First-principles data

According to Stillinger-Weber (force field), ordered Cd$_{0.4}$Hg$_{0.6}$Se$_{0.4}$S$_{0.6}$ in Cm, #8 has a volume of 26 A^3/atom.